Within DFT (r2SCAN), a freestanding NW (wire axis ∥ [100], D = 1.36 nm) of TiSi2 (Cmcm) (Ti12Si24 per period, 36 atoms in total) (remark: this method missed its lab check on elements' work functions; magnetic here, unlike the bulk, perhaps spuriously) is found to have a Φ of 4.68 eV.
Within RPBE on rescaled r2SCAN geometries, an unsupported (100) film with a thickness of 0.75 nm, made of OsAl (Pm-3m) (5-layer slab, Al-terminated on both sides) (remark: this method missed its lab check on elements' work functions) is found to have a Φ of 2.99 eV.